{"compound": "NO3Br", "space_group": "P21", "method": "BSE on r2SCAN", "linear dichroism at the N 1s absorption edge [Mb]": 12.362, "E_CBM − E_peak for the first N K-edge XANES peak (BSE) [eV]": 5.6}
{"compound": "NO2Br", "space_group": "Pmmn", "method": "BSE on r2SCAN", "linear dichroism at the N 1s absorption edge [Mb]": 20.760, "E_CBM − E_peak for the first N K-edge XANES peak (BSE) [eV]": 5.2}
{"compound": "(HF)(NF3)", "space_group": "P21", "method": "BSE on r2SCAN", "linear dichroism at the N 1s absorption edge [Mb]": 13.235, "E_CBM − E_peak for the first N K-edge XANES peak (BSE) [eV]": 9.2}
{"compound": "HNO3", "space_group": "Cmc21", "method": "BSE on r2SCAN", "linear dichroism at the N 1s absorption edge [Mb]": 21.677, "E_CBM − E_peak for the first N K-edge XANES peak (BSE) [eV]": 7.2}
{"compound": "(NO2)H4F5", "space_group": "I-4", "method": "BSE on r2SCAN", "linear dichroism at the N 1s absorption edge [Mb]": 23.183, "E_CBM − E_peak for the first N K-edge XANES peak (BSE) [eV]": 9.7}
{"compound": "NH3OF4", "space_group": "P1", "method": "BSE on r2SCAN", "linear dichroism at the N 1s absorption edge [Mb]": 26.393, "E_CBM − E_peak for the first N K-edge XANES peak (BSE) [eV]": 8.5}
{"compound": "HCN", "space_group": "Imm2", "method": "BSE on r2SCAN", "linear dichroism at the N 1s absorption edge [Mb]": 15.867, "E_CBM − E_peak for the first N K-edge XANES peak (BSE) [eV]": 6.3}
{"compound": "(NO2)PF6", "space_group": "C2/m", "method": "BSE on r2SCAN", "linear dichroism at the N 1s absorption edge [Mb]": 23.101, "E_CBM − E_peak for the first N K-edge XANES peak (BSE) [eV]": 9.6}
{"compound": "(HF)3(NF3)", "space_group": "R3", "method": "BSE on r2SCAN", "linear dichroism at the N 1s absorption edge [Mb]": 11.937, "E_CBM − E_peak for the first N K-edge XANES peak (BSE) [eV]": 9.5}
{"compound": "(NO2)BrF6", "space_group": "C2/m", "method": "BSE on r2SCAN", "linear dichroism at the N 1s absorption edge [Mb]": 23.199, "E_CBM − E_peak for the first N K-edge XANES peak (BSE) [eV]": 9.1}